Calculated properties

r2SCAN meta-GGA gives MgNiSi₂ (space group P2₁/m) a bulk modulus of 114 GPa.